Within DD-RSH-CAM, the Ir(Y) defect in cubic yttrium sesquioxide in Ia3̄ (at the 8a Wyckoff position with 6 O nearest neighbours, average distance 2.28 Å) is found to have a photoluminescence linewidth at room temperature for recombination of a conduction-band electron with the defect in charge state +1 of 0.69 eV.
Within transition-state theory on rev-vdW-DF2//r2SCAN+rVV10, the reaction HfCp(NMe2)3 → Hf(C5H5)(NMe2)2* + NMe2* (HfCp(NMe2)3 = (cyclopentadienyl)tris(dimethylamido)hafnium) at a full inhibitor layer of HCOOH (bound by HCOOH → CHO2* + ½ H2; 7.6 per nm²) on bare (0001) face of ruthenium (1.57 nm² supercell, gas pressure 10 Pa) (remark: not checked against measurements; a structure isn't fully relaxed; from a constrained structure, not a true saddle; its electronic state is in doubt; the final products' energy is unknown; the inhibitors move aside, over an unknown barrier; with estimated vibrations) is found to have a log10 of the site-normalized net reaction rate in s⁻¹ at 150 °C, with competing channels neglected of -58.4, a log10 of the site-normalized net reaction rate in s⁻¹ at 250 °C, with competing channels neglected of -48.6 and a log10 of the site-normalized net reaction rate in s⁻¹ at 350 °C, with competing channels neglected of -41.9.
Within r2SCAN+rVV10 on r2SCAN geometries, an Ca atom dissolved interstitially in amorphous SiO₂ (q = +1, E_F = E_g/2 above the VBM, average of the lowest-energy sites of all cells) (remark: not checked against measurements; a learned potential made the glass) is found to have a solution energy relative to bulk Ca of -1.21 eV and a solution energy referenced to the isolated Ca atom of -3.45 eV.
t-Hf₀.₂₅Zr₀.₇₅O₂ (space group P42/nmc) with uncompensated vacancies on 1.56% of the O sublattice (fully relaxed Zr₂₄Hf₈O₆₃ supercell, one special quasi-random structure) was studied in LDA (remark: the same calculation in r2SCAN+rVV10 missed its lab check), where its ΔE relative to the polar Pca2_1 phase equals 22.7 meV per formula unit.
The initial uptake of tetrakis(dimethylamido)hafnium after the inhibitor acetylacetone (enol) (100 Pa; a full layer wherever it stays) on a-WO₃ (4.1 OH/nm², model of W native oxide) vs. a-HfO₂ (6.7 OH/nm²) (precursor partial pressure 10 Pa) was studied in transition-state theory on HSE06-D3(BJ)//r2SCAN+rVV10 (no better than guessing on published processes) (remark: r2SCAN+rVV10 missed its lab check on sticking probabilities; first steps on ideal surfaces, not a film's selectivity; one patch of a glass that a learned potential made; the limits are for a further step that takes 1 s or no time; this approach missed its lab check on selectivity; uptake on HfO2 may be too low; uptake on oxidised W is rough), where its lower limit of log10 of the uptake rate on oxidised W over that on HfO₂ at 150 °C equals 14.8, its lower limit of log10 of the uptake rate on oxidised W over that on HfO₂ at 250 °C equals 14.0, its lower limit of log10 of the uptake rate on oxidised W over that on HfO₂ at 350 °C equals 13.4, its upper bound of the log10 uptake-rate ratio of oxidised W to HfO₂ at 150 °C equals 21.9, its upper bound of the log10 uptake-rate ratio of oxidised W to HfO₂ at 250 °C equals 22.4 and its upper bound of the log10 uptake-rate ratio of oxidised W to HfO₂ at 350 °C equals 22.5.
Within ωB97M-V//r2SCAN+rVV10, the reaction N-SiH2Cl* + N2H4 → N-SiH2(NHNH2)* + HCl (co-reactant's ligand exchange; following N-H* + SiH2Cl2 → N-SiH2Cl* + HCl; the grafted Si is bonded to one NH of the surface) on β-Si3N4(0001) with 6.0 NH2 and 6.0 NH per nm² (1.50 nm² cell) (remark: not checked against measurements; other bonds change too) is found to have a reaction energy ΔE, separated reactants → separated products of 0.46 eV, a reaction energy to the adsorbed product state, referenced to the separated reactants, before desorption of -0.49 eV and a desorption energy of the gaseous product of 0.95 eV.
Within r2SCAN-D4/SMD//B3LYP-D4 with no outer waters, the aqueous conversion of [Ti(C5H7O2)(OH)(H2O)3]²⁺ (octahedral, singlet, ligand bound by 2 carbonyl O) to [Ti(C5H7O2)(OH)(H2O)4]²⁺ (pentagonal bipyramidal, singlet, ligand bound by 2 carbonyl O) (balanced by liquid water; ligand, in any protonation state: acetylacetonate) (remark: not checked against measurements) is found to have a standard Gibbs free energy change at 25 °C of 24.1 kJ/mol.
Within r2SCAN with spin–orbit coupling + Boltzmann transport, CaCu5-type LaCu₅ in P6/mmm (remark: the same calculation in r2SCAN missed its lab check; the phonons aren't converged) is found to have a λ_a at 295 K, electron mean free path from (ρλ)_a/ρ_ph,a of 4.08 nm, an EMFP at 295 K, ∥ c (ρλ product / phonon-limited resistivity) of 4.39 nm, a current-weighted electron MFP along a at 295 K of 4.97 nm and a current-weighted electron mean free path along the c axis at 295 K of 4.89 nm.